DFT results

We ran LDA on a (1 0 0)-oriented surface of monoclinic Na<sub>4</sub>ZrCO<sub>6</sub> (C2, monoclinic) (14.0 Å thick film) and found that its ionization energy is 4.6 eV.
When the (11-20) surface of CdZnSeTe (R3m) (4.4 Å film) is calculated with WC, the ionization energy is 5.6 eV.
When the (110) surface of Al3PN2 (Cmc21) (10.1 Å film) is calculated with PBE, the ionization energy is 5.6 eV.
We ran LDA on a (11-20)-oriented surface of trigonal ordered Sn<sub>0.25</sub>Si<sub>0.25</sub>Ge<sub>0.5</sub> (P3m1, trigonal) (H-capped slab of thickness 4.1 Å) and found that its ionization energy is 5.3 eV.
We ran PBEsol on the (11-20) surface of GaAlO3 (R3c) (4.9 Å film) and found that its ionization energy is 6.8 eV.
We ran HSE06 on a 2D sheet of rhombohedral SnBiSbTe<sub>4</sub> (R3m, rhombohedral) (1L nanosheet) (remark: doubtful) and found that its ionization energy is 5.1 eV.
When a neutral Sn-site vacancy (site 1 of 2) in a sheet of Sn<sub>3</sub>PbO<sub>4</sub> (calculated in a cell of 32 atoms) is calculated with r²SCAN+rVV10 (remark: doubtful), the ionization energy is 5.7 eV.
When a (1 0 0)-oriented surface of t-ZrO<sub>2</sub> (5.4 Å thick film) is calculated with r²SCAN, the ionization energy is 4.9 eV.